unsupported 8-cation-layer (101) slab cleaved from ferroelectric o-Hf<sub>0.5</sub>Zr<sub>0.5</sub>O<sub>2</sub> (Pca21), polar axis c, Hf and Zr in alternate planes, with 3 H2O taken up on each face per 37 Å² cell | r2SCAN on r2SCAN+rVV10 geometries (remark: not checked against measurements; it may have no barrier to the lower form; sensitive to the arrangement of H; only metastable) | vacuum level at the polarization's positive face minus that at its negative face: -2.56 eV
substrate-free film of 7 cation layers cut parallel to (0001) from a wurtzite-type GaN crystal (P63mc), 2×2 cell, with 3 × (OH⁻ added on the positive face and H⁺ added on the negative face) per 35 Å² cell | LDA on r2SCAN+rVV10 geometries (remark: not checked against measurements; sensitive to the arrangement of H) | vacuum level at the polarization's positive face minus that at its negative face: 0.94 eV
unsupported 6-cation-layer (001) slab cleaved from ferroelectric o-HfO<sub>2</sub> (Pca21), polar axis c, with 2 H2O taken up on each face per 26 Å² cell, faces named by its polarization as cut | r2SCAN+rVV10 (remark: not checked against measurements; the film left that phase as it relaxed, and what it became depends on the search; sensitive to the arrangement of H) | vacuum level at the polarization's positive face minus that at its negative face: -0.45 eV
unsupported 12-cation-layer (011) slab cleaved from ferroelectric o-ZrO<sub>2</sub> (Pca21), polar axis c, with 3 H2O taken up on each face and 1 × (H⁺ taken off on the positive face and H⁺ added on the negative face) per 38 Å² cell | PBEsol on r2SCAN+rVV10 geometries (remark: not checked against measurements; some molecules are loosely bound and turn easily; sensitive to the arrangement of H) | vacuum level at the polarization's positive face minus that at its negative face: -0.62 eV